Computed values

Ag4Zn3 (space group Cmmm), neutral silver-site vacancy (VAg) (15-fold site), 28 atoms/cell by r²SCAN -> mean outward shift of the defect site's first shell of neighbours -0.025 Å, largest shift of a host atom 0.410 Å
Zr4AlAs (space group P4/mcc), neutral zirconium-site vacancy (VZr), 24 atoms/cell by r²SCAN -> mean outward shift of the defect site's first shell of neighbours -0.105 Å, largest shift of a host atom 0.200 Å
Ca2SnS4 (space group Ama2), neutral sulfur-site vacancy (VS) (site 3 of 3), 28 atoms/cell by HSE (remark: doubtful: the result may have an error that comes from the set-up or the analysis) -> mean outward shift of the defect site's first shell of neighbours -0.414 Å
YMnVSi2 (space group I-4m2), neutral silicon-on-manganese antisite defect (Si(Mn)), 25 atoms/cell by r²SCAN (remark: doubtful) -> mean outward shift of the defect site's first shell of neighbours -0.063 Å, largest shift of a host atom 0.246 Å
WNbS4 (space group P-6m2), neutral Nb vacancy, 24-atom cell by r²SCAN+D3(BJ) -> mean outward shift of the defect site's first shell of neighbours 0.043 Å, largest shift of a host atom 0.068 Å
ZrTa2C3 (space group I4/mmm), neutral zirconium-site vacancy (VZr), 30 atoms/cell by r²SCAN -> mean outward shift of the defect site's first shell of neighbours 0.034 Å, largest shift of a host atom 0.079 Å
ZrAuGaSn (space group Pmmm), neutral gold-on-zirconium antisite defect (AuZr), 32 atoms/cell by r²SCAN -> mean outward shift of the defect site's first shell of neighbours -0.064 Å, largest shift of a host atom 0.220 Å
Sr2Au2PAs (space group P-6m2), neutral gold-site vacancy (VAu) (next to 3 P), 24 atoms/cell by r²SCAN -> mean outward shift of the defect site's first shell of neighbours 0.019 Å, largest shift of a host atom 0.091 Å